Simulation summary

Crystal & Symmetry & Case & Theory & Remark & Result \\
\hline
NiSn & P63/mmc & on the lattice of PtSn & HSE06 hybrid DFT & - & average DOS within approximately ±0.2 eV of the Fermi level 0.435 states/eV per atom; spin polarisation of the electronic states near the Fermi level -3.91 %; max. atomic spin moment m_s 0.193 μB \\
HgZn2S3 & R3m, No. 160 & - & DD-PBE0 & - & computed bandgap 1.58 eV \\
TiTaNi2Si2 & Amm2, No. 38 & - & MACE-MPA-0 (machine-learned potential) & doubtful: it relaxed to a cell whose proportions differ from the given one's by over 8%; without LO-TO splitting & top zone-centre optical mode 346 1/cm \\
Mg4PdSn & I422, No. 97 & - & HSE06 hybrid DFT & - & average DOS within approximately ±0.2 eV of the Fermi level 0.361 states/eV per atom \\